(11-20) Pt2Te surface (space group P63/mmc, #194), 7.8 Å slab by PBEsol → density of states within about 0.2 eV of the Fermi level 0.577 states/eV per atom